Formula	Space group	Functional	Result
Ba2ZnWO6	R-3m	HSE	computed minimum direct energy gap 4.54 eV
Na2RaSiO4	I-42m	r²SCAN	mean atomic volume 14.7 Å³/atom